Computed values

Task: estimate the r2SCAN + spin-orbit coupling result for tetragonal Sr2YCoO6 [I4/mmm].
Answer: mL(Co) with spins along the c direction 0.020 Bohr magnetons and orbital moment μL of Co for spins parallel to the a axis 0.054 Bohr magnetons

Q: What does DFT-r2SCAN give for La2FeAl [Cm]?
A: The electric field gradient (EFG) Vzz at iron nuclei is -5.71 ×10²¹ V/m², the quadrupole asymmetry parameter for iron is 0.44, the electric field gradient (EFG) Vzz at aluminum nuclei is -3.50 ×10²¹ V/m², the quadrupole asymmetry parameter for aluminum is 0.37, the Al NQCC (absolute value) is 12.4 MHz and the highest ν_NQR(Al) is 3.63 MHz.

Q: What does DFT-r2SCAN give for triclinic Al8Ta6O27F [P1]?
A: The single-crystal elastic constant C24 is -21.4 GPa, the single-crystal elastic constant C25 is 0.0 GPa, the single-crystal elastic constant C26 is -7.2 GPa, the single-crystal elastic constant C34 is -30.2 GPa, the single-crystal elastic constant C35 is -5.2 GPa and the single-crystal elastic constant C36 is 4.0 GPa.

Task: estimate the DFT-HSE06 result for triclinic Bi5O7F [P-1].
Answer: calculated band gap Eg 3.7 eV

Q: What does DFT-r2SCAN give for tetragonal Ti3TaFe2 [P4/mmm]?
A: The single-crystal elastic constant C11 is 224 GPa, the single-crystal elastic constant C12 is 29.3 GPa, the single-crystal elastic constant C13 is 82.9 GPa, the single-crystal elastic constant C33 is 236 GPa, the single-crystal elastic constant C44 is 79.1 GPa and the single-crystal elastic constant C66 is 45.7 GPa.

Q: What does DFT-r2SCAN give for monoclinic ZrNb3Mn8 [Cm]?
A: The single-crystal elastic constant C44 is 83.1 GPa, the single-crystal elastic constant C55 is 91.2 GPa, the single-crystal elastic constant C66 is 91.5 GPa, the single-crystal elastic constant C15 is 7.2 GPa, the single-crystal elastic constant C25 is -2.7 GPa and the single-crystal elastic constant C35 is 2.6 GPa.

Q: What does DFT-r2SCAN give for monoclinic Na2SrPuS4 [P2/m]?
A: The electron DOS effective mass is 2.9 m_e, the electron effective density of states (Nc) at 300 K is 1.2e+20 cm⁻³, the energy of the next same-spin conduction band above the lowest conduction band is 0.06 eV, the energy distance to the bottom of the conduction band of opposite spin is 1.31 eV, the valence-band hole effective mass is 1.7 m_e and the hole DOS effective mass is 3.3 m_e.

Task: estimate the DFT-r2SCAN result for orthorhombic YMn2GeN [Cmcm].
Answer: ⟨V_Bader⟩(Y) 14.5 Å^3, ⟨V_Bader⟩(Mn) 12.7 Å^3, ⟨V_Bader⟩(Ge) 21.0 Å^3 and ⟨V_Bader⟩(N) 14.3 Å^3

Q: What does DFT-r2SCAN give for tetragonal YHf2Co2 [I4/mmm]?
A: The absorption cross section per unit volume of a small sphere in water from 400 to 700 nm is 13 μm²/μm³ and the absorption cross section per unit volume of a small sphere in water from 700 to 1350 nm is 5.1 μm²/μm³.

Task: estimate the DFT-r2SCAN result for tetragonal Zr2FeH5 [P4/ncc].
Answer: bulk modulus 138 GPa

Q: What does r2SCAN+U give for monoclinic CsCo2P6O18 [C2/m]?
A: The electronic DOS at the Fermi energy is 0.21 per eV per atom.

Q: What does r2SCAN+rVV10 give for monoclinic KDy(C2O4)(SO4)·H2O [P2_1/c] (remark: 4f levels left out)?
A: The calculated band gap Eg is 3.8 eV.

Q: What does DFT-r2SCAN give for Ti5TaAl4 [P4/mmm]?
A: The total ms (with SOC) is 0.80 μB per formula unit.

Task: estimate the DFT-r2SCAN result for rhombohedral TlSn(SO4)2 [R-3].
Answer: distance between the nearest sulfur and oxygen atoms 1.45 Å, distance between the nearest tin and oxygen atoms 2.24 Å and distance between the nearest thallium and oxygen atoms 3.01 Å

Q: What does DFT-r2SCAN give for monoclinic Sr5RhAg [P2_1/m]?
A: The Drude plasma frequency is 1.87 eV, the root mean square (RMS) electron velocity on the Fermi surface is 3.23 ×10⁵ m/s, the product of resistivity and mean free path is 48.5 ×10⁻¹⁶ Ω m², the ħω_p,min is 1.57 eV, the maximum Drude plasma frequency is 2.04 eV and the product of resistivity and electron mean free path along the most favourable axis is 41.2 ×10⁻¹⁶ Ω m².

Q: What does DFT-r2SCAN give for monoclinic Hf4Mo2Ga3C3 [C2/c]?
A: The ⟨V_Bader⟩(Hf) is 13.2 Å^3, the ⟨V_Bader⟩(Mo) is 14.8 Å^3, the ⟨V_Bader⟩(Ga) is 20.2 Å^3 and the ⟨V_Bader⟩(C) is 11.8 Å^3.

Q: What does r2SCAN+U give for monoclinic SrV4O10 [Cm]?
A: The electron effective mass along the b axis is 2.1 m_e, the a-axis electron effective mass is 2.8 m_e and the effective electron mass in the c direction is 18 m_e.

Q: What does DFT-r2SCAN give for NiIr5 [Pmmn]?
A: The shortest Ir–Ir distance is 2.66 Å and the distance between the nearest nickel and iridium atoms is 2.66 Å.

Task: estimate the DFT-r2SCAN result for orthorhombic Hf6Co5 [Immm].
Answer: distance between the nearest hafnium and cobalt atoms 2.69 Å

Task: estimate the DFT-r2SCAN result for monoclinic Mg2Pd3Au2 [C2/m].
Answer: lightness (L*) 79, colour parameter a* 1, CIELAB b* 2 and C* value in CIELAB color space 2

Q: What does r2SCAN+rVV10 give for monoclinic C14H10N6O4Zn [Cc]?
A: The electron effective mass along the b axis is 7.9 m_e and the electron effective mass in a direction tilted 4 degrees from the a axis is 12 m_e.

Task: estimate the r2SCAN+rVV10 result for NdBi [Fm-3m].
Answer: Nd 5d partial density of states at the Fermi level per eV per Nd atom 0.14, Bi 6s partial density of states at the Fermi level per eV per Bi atom 0.00 and Bi 6p partial density of states at the Fermi level per eV per Bi atom 0.096

Task: estimate the DFT-r2SCAN result for orthorhombic Mg6AgAu5 [Cmmm].
Answer: mean atomic volume 18 Å^3/atom

Task: estimate the DFT-r2SCAN result for Y6PdAg5 [Cmmm].
Answer: lightness (L*) 71, colour parameter a* 1, CIELAB b* 10 and C* value in CIELAB color space 10